DFT results

| crystal | space group | method | result |
|---|---|---|---|
| Hf₂O₁₀Sn₃ | C2/m | HSE06 | calculated least direct gap 4.99 eV |
| O₈P₂RuTl | R3̄ | r2SCAN | largest atomic moment 1.49 μB; magnetisation 0.00 T; lead of parallel spins over the best other order -26 meV per magnetic atom |